Calculated properties

We ran LDA on Sr-doped polar orthorhombic Hf0.5Zr0.5O2 (Pca2₁) with Sr on 6.25% of cation sites and charge-compensating vacancies on 3.12% of O sites ((111) thin film under -2% biaxial strain, one quasirandom Hf15Zr15Sr2O62 supercell) (remark: not checked against measurements) and found that its unit-cell edge length a is 5.176 angstrom, its unit-cell dimension along the b axis is 4.984 angstrom and its unit-cell parameter c is 5.044 angstrom.